Simulation summary

With r2SCAN, we obtain for SnSiO4 [Pnc2] (remark: doubtful: the cell and its end members may not have kept one structure) an excess enthalpy over a mechanical mixture of Pbcn SnO2 and Pbcn SiO2 of 103.0 meV atom⁻¹.